Task: estimate the r2SCAN result for Nb6TeSe [Pm-3].
Answer: volume 18 Å³/atom

Q: What does PBEsol give for Sr4Au2N [I4/mmm]?
A: The bulk modulus is 40 GPa.

Q: What does OFR2 give for TiCuAl2 [P4mm]?
A: The formation energy is -0.2 eV/atom.

Q: What does PET-MAD-S 1.6+D3(BJ) (machine-learned potential) give for MgAl2F8 [C2/m]?
A: The formation energy is -3.7 eV/atom.